Computed values

compound & symmetry & case & method & density of states within about 0.4 eV of the Fermi energy [states/eV per atom] \\
\hline
HgBa2CuO4 & P4/mmm & Au substituting for Cu, 1 in 4 & r²SCAN & 0.102 \\